trimolybdenum phosphide on top of gallium antimonide (110) / r2SCAN / energy per unit interface area 1.20 J/m^2